Zr₃NbSi₂Ge₂ (Pm, monoclinic) by PET-MAD-S 1.6 (machine-learned potential) -> formation energy per atom -0.81 eV/atom